When Ir11Ni (#187) is calculated with DFT (PBE), the V/N is 14 Å^3/atom. When AsBInP (#160) is calculated with DFT (PBE), the formation energy per atom is 0.3 eV atom⁻¹.